DFT results

Formula & Space group & Case & Functional & Remark & CBM effective mass [m_0] & lab value \\
\hline
tetragonal CdP₂ & I4₁22 & shear strain of +1.5% between the [110] and [001] directions & r2SCAN & - & 0.31 & - \\
hexagonal NaZnCO₃F & P6̄m2 & - & mBJ & - & 0.57 & - \\
tetragonal CSiO₄ & I4̄ & - & PBE & - & 0.56 & - \\
rhombohedral Bi₂Te₃ & R3̄m & -0.75% (0001) biaxial strain & PBE+D3(BJ) & doubtful: the gap is so narrow that the bands may be inverted & 0.08 & unstrained Bi2Te3 (tetradymite, R-3m): electron mass 0.58 m_e (density-of-states) \\
tetragonal K₃TaNb₂O₉ & P4/mmm & shear strain of +1.12% between the [001] and [110] directions & PBEsol & - & 0.42 & - \\
Ba2ZrSnO6 & P4/mmm & - & PBE & - & 0.38 & - \\
trigonal GaAlP₂ & P3m1 & +1.6% [0001] uniaxial strain & r2SCAN & - & 0.28 & - \\
hexagonal Ge₃Si₃N₈ & P6̄ & +3% (0001) biaxial strain & PBEsol & - & 0.34 & - \\